DFT results

Task: estimate the PBEsol result for tetragonal Sr4Cu4SOSe2F4 (space group No. 107) (remark: doubtful: the cell and its end members may not have kept one structure).
Answer: alloy formation enthalpy from the P4mm parent compounds Sr2Cu2SSeF2 and Sr2Cu2OSeF2 2.481 meV per atom